First-principles data

1. Bi3Ra4 (space group No. 220), face: (1 0 0): r2SCAN+rVV10 (remark: with most of the surface rearranged) mean surface energy of the equilibrium shape 0.48 J/m², share of the equilibrium shape on its main form of face 58 %, flatness of the equilibrium shape 1, elongation of the equilibrium shape 1, sphericity of the equilibrium shape 0.93, formation energy of a 5 nm particle -0.853 eV per atom